A neutral Ge vacancy (next to 1 C) in SnGe2C in P-6m2 (32-atom cell, from the pure elements) was studied in PBEsol (remark: doubtful), where its formation energy equals 1.55 eV.
A (010)-oriented surface of TiLu₂MgO₆ in P2₁/c, no. 14 (11.1 Å thick layer) was studied in r2SCAN+rVV10, where its CBM depth below vacuum equals 2.92 eV.
Within PBEsol, PdTiTe₄ in P3̄m1, no. 164 is found to have a DOS within ~0.4 eV of E_F of 0.616 states/eV per atom.
LaMg₅Sr₄ in P4/mmm, no. 123 was studied in HSE12s, where its DOS within ~0.2 eV of E_F equals 0.871 states/eV per atom.
ordered MoSe₀.₅Te₁.₅ in Pm, no. 6 was studied in rVV10, where its DOS within ~0.2 eV of E_F equals 0.335 states/eV per atom, its VRH shear modulus G equals 19.99 GPa, its VRH-averaged elastic modulus E equals 51.49 GPa and its ν_H equals 0.288.
CoSr₂B₂O₆ in C2/m, no. 12 was studied in PBEsol+DMFT (remark: not the ground state), where its largest paramagnetic-state d-shell local moment at long times equals 2.881 μB and its largest instantaneous d-electron local moment equals 2.903 μB.
A (111)-oriented surface of In₂Y₆C in Fm3̄m, no. 225 (16.8 Å thick layer) was studied in PBEsol, where its DOS within ~0.2 eV of E_F equals 0.753 states/eV per atom.
V3RuTe6 in R-3 was studied in PBEsol (remark: not the ground state), where its cell volume per atom equals 22.4 Å3/atom.
Within r2SCAN, a neutral Zn vacancy (site 3 of 5) in BeCd2Zn5Te8 in R3m (48-atom cell) is found to have an average outward breathing displacement of the defect's nearest neighbours of -0.140 Å and a maximum atomic displacement in the host lattice of 0.290 Å.
A (110)-oriented surface of PdFe₂Ti₃ in P4/mmm, no. 123 (8.1 Å thick layer) was studied in PBEsol, where its electron work function equals 4.36 eV.
ZnLiCl₃ in C2/m, no. 12 was studied in HSE06+D3(BJ), where its theoretical largest energy gap near the Fermi level equals 5.924 eV and its theoretical energy gap between occupied and unoccupied states equals 5.924 eV.
The point defect Al_Si (next to 5 Hf, 3 Pd and 1 Si) in PdHf₂Si₂ in C2/m, no. 12 (1-in-12 replacement) was studied in PET-OMAD-S (machine-learned potential), where its substitution energy E_sub equals 0.73 eV.
strontium metasilicate (SrSiO₃) in Pm3̄m, no. 221 was studied in HSE06, where its theoretical largest energy gap near the Fermi level equals 4.732 eV and its theoretical energy gap between occupied and unoccupied states equals 4.732 eV.
The (11-20) surface of Ga2Al2NP3 in P3m1 (3.7 Å film) was studied in PBEsol, where its surface energy per unit area equals 0.48 J/m².
InSn₃Ge₁₁C₃ in P1, no. 1 (two dopants in close proximity) was studied in HSE06, where its DOS within ~0.4 eV of E_F equals 0.185 states/eV per atom.
Within r2SCAN, Pd₇ScP₂ in I4/mmm, no. 139 is found to have an a-axis length of 3.973 Å and a cell length c of 19.48 Å.
Within EAM (force field), Pd₁₂W in Im3̄, no. 204 is found to have a frequency of the lowest Γ-point optical mode (negative values denote imaginary frequencies) of 64.67 1/cm.
A (001) slab of ZnNaKSe₂ (≈8-Å-thick layer with the outermost Se substituted by S, indices in the ordered crystal's lattice basis) was studied in HSE06, where its E_vac − E_VBM equals 5.22 eV.
The point defect V_Pt (q = 0) (site 3 of 3) in Ga₃PdPt₄Sr₂ in P4̄m2, no. 115 (30-atom supercell, referenced to the pure elements) was studied in mBEEF (remark: doubtful: it includes the strain energy of another functional's geometry), where its formation energy equals 0.98 eV.
The point defect B_N in In₂V₄CN in P3̄m1, no. 164 (1-in-4 replacement) was studied in r2SCAN+SOC, where its DOS within ~0.4 eV of E_F equals 0.706 states/eV per atom.
Zn2Al3InSi2N8 in C2 was studied in r2SCAN (remark: doubtful), where its hole conductivity effective mass (directional harmonic mean) equals 1.771 m_e.
Within HSE06+D3(BJ), vanadium on the Ta site in Pt₂TaSe₆ in P3̄m1, no. 164 (1-in-4 replacement) (remark: doubtful: differences from other cells or methods may come from unequal k-meshes, smearings or other settings) is found to have a net magnetic moment of the simulation cell (spin only) of 2.125 μB.
Within r2SCAN, Ir₂Ta₅Zr in P4̄m2, no. 115 is found to have a ρ_calc of 16.47 g cm⁻³, a ⟨d_NN⟩ of 2.657 Å, an a-axis length of 5.184 Å, a cell length c of 5.179 Å, a mean nearest-neighbour (NN) distance of zirconium for a coordination number of 14 of 3.016 Å and a mean nearest-neighbour (NN) distance of tantalum for a coordination number of 14 of 3.010 Å.
Within PBEsol, As substituting for Se (site 2 of 2) in InAlSe2 in Cc (1 in 16) is found to have an a-axis length of 9.742 Å, a unit-cell edge length b of 8.395 Å, a cell length c of 6.482 Å, a mean dopant–neighbour distance over the 2 closest atoms of 2.430 Å and a relative change in mean atomic volume of -2.102 %.